{"formula": "Y6Ge3Se2S", "sg": "C2/m, monoclinic", "case": "(001) plane strained biaxially by +0.75%", "xc": "r2SCAN", "maximum distance from S to its first-shell neighbors [angstrom]": 2.939, "lattice strain Δd/d_0 of the (001) planes [%]": -0.545}
{"formula": "Mn2CoSi", "sg": "F-43m", "case": "on the lattice of Mn2RuSi", "xc": "r2SCAN", "remark": "doubtful: a control may not isolate what it is meant to, or may not be quite as described", "mean density of states in a window of roughly ±0.2 eV centred on E_F [states/eV per atom]": 0.907, "Fermi-surface average of v_F [10⁵ m/s]": 2.942, "electron spin polarization in an energy window around E_F [%]": -57.84, "maximum spin magnetic moment on a single atom [μB]": 3.518}
{"formula": "Eu2NiPdZn2Al4", "sg": "Amm2, orthorhombic", "xc": "HSE06", "magnetic moment per atom [μB/atom]": 1.44}
{"formula": "Y2SeO5", "sg": "Aem2, orthorhombic", "case": "constrained to the Bi2SeO5 lattice", "xc": "HSE06+D3(BJ)", "theoretical lowest direct band-gap energy E_dir [eV]": 5.587}
{"formula": "In3Ga2B2P7", "sg": "R3m", "xc": "PET-OMat-S (machine-learned potential)", "B_0 [GPa]": 74}
{"formula": "Cd2HgZnSe4", "sg": "Cm, monoclinic", "case": "(001) plane strained biaxially by +0.8%", "xc": "HSE06", "lowest ω_opt(Γ) (< 0 if imaginary) [cm⁻¹]": 30.23}
{"formula": "GaAs2", "sg": "Pa-3, cubic", "xc": "HSE06", "theoretical band gap [eV]": 0.00}
{"formula": "BaGe2P2", "sg": "C2/m, monoclinic", "xc": "rVV10", "remark": "doubtful: differences from other cells or methods may come from unequal k-meshes, smearings or other settings", "highest Γ-point phonon frequency of the simulation cell [cm⁻¹]": 286.4}
{"formula": "Cs2KNb3O9", "sg": "P3m1, trigonal", "xc": "r2SCAN", "heat of formation [eV per atom]": -2.66}
{"formula": "Ba3NbSn2O9", "sg": "P-3m1, trigonal", "xc": "SevenNet-0 (machine-learned potential)", "single-crystal elastic constant C44 [GPa]": 71.45, "Voigt-Reuss-Hill Poisson ratio ν_VRH": 0.229, "v_L (polycrystal) [km s⁻¹]": 5.501, "transverse sound velocity v_t of the polycrystalline aggregate [km s⁻¹]": 3.263, "elastic-constant Debye temperature T_D [K]": 436.4}
{"formula": "TaTi3Sb2P2", "sg": "P3m1, trigonal", "xc": "r2SCAN", "volume [Å3/atom]": 18.1}
{"formula": "CsZn2BO3Cl2", "sg": "R32, rhombohedral", "xc": "r2SCAN", "total (electronic + ionic) dielectric constant": 4.8}
{"formula": "Sn2BO3Br", "sg": "P321, trigonal", "xc": "mBEEF", "theoretical lowest direct band-gap energy E_dir [eV]": 3.176}
{"formula": "Co2AuCu", "sg": "P4/mmm, tetragonal", "xc": "PBEsol", "volume [Å3/atom]": 12.4}
{"formula": "HfPtSSe3", "sg": "Pm, monoclinic", "xc": "r2SCAN+D3(BJ)", "remark": "without LO-TO splitting", "ω_max(Γ) [cm⁻¹]": 372}
{"formula": "InAl2GaBAs5", "sg": "Cm, monoclinic", "case": "+3% biaxial strain in (001), no Poisson relaxation", "xc": "revPBE0", "theoretical lowest direct band-gap energy E_dir [eV]": 1.945}